Ag1 Au1 Ca2 in Fm-3m | DFT-PBEsol | density of states within about 0.4 eV of the Fermi level 0.612 states/eV per atom
Au2 Cu1 Pd5 in I4/mmm, neutral point defect Cu_Au, 32-atom cell | SOGGA | density of states within about 0.4 eV of the Fermi level 1.122 states/eV per atom